Calculated properties

SiO2/Si0.75Ge0.25(001) strained to Si, Si dangling bond (backed by two Si and one Ge, a centre of the Pb family) near the interface, 0.9 Å into the Si0.75Ge0.25 from interface 1 | TASK (remark: one site in one model; the same calculation in HSE06 failed its lab check on Si and SiC) | transition level above valence band of Si0.75Ge0.25 (0/-1) 0.33 eV